[DFT (LDA)] MgScPt (Pnma), neutral Sc antisite on the Mg site (Sc_Mg), 24 atoms per supercell, pure elements as reference (remark: doubtful: it includes the strain energy of another functional's geometry): ΔEf = -0.22 eV
[hybrid DFT (HSE06)] Y2MnSnO6 (R3), neutral Sn vacancy, 40-atom cell: computed widest DOS gap near the Fermi level EF = 1.980 eV, computed HOMO-LUMO energy gap ΔEHL = 0.401 eV, total magnetic moment per cell = 16 μ_B, maximum local spin moment = 4.003 μ_B
[N12] AgCuAl6 (Fm-3m), substitutional Pt on the Cu site (Pt_Cu), 1 out of 4 (remark: doubtful): density of electronic states g(E) within roughly 0.4 eV on either side of the Fermi level = 0.374 states/eV per atom
[DFT (PBEsol)] KCuSe(11-20) (P63/mmc), slab thickness = 8.2 Å: specific surface energy = 0.40 J/m^2
[hybrid DFT (HSE06)] wurtzite InN (P63mc), Na substituting for In, 1 in 24 (remark: doubtful: it includes the strain energy of another functional's geometry): substitutional energy = 4.05 eV
[DFT (PBEsol)] Sr2MgAu3Ga4 (P-4m2), neutral Au monovacancy (V_Au) (5-fold site), 30 atoms per supercell, pure elements as reference: ΔEf = 1.58 eV
[r2SCAN+D3(BJ)] TiPt4Se5Te5 (P3m1): density of electronic states g(E) within roughly 0.4 eV on either side of the Fermi level = 0.367 states/eV per atom, spin polarization near the Fermi level = 9.76 %, maximum local spin moment = 0.158 μ_B
[DFT (r2SCAN)] Ba2Y2Bi2S (I4/mmm): cell length a = 5.222 Å, cell parameter along the c axis = 17.95 Å, crystal density = 6.123 g/cc, average nearest-neighbour interatomic distance = 2.982 Å, shortest interatomic contact = 2.611 Å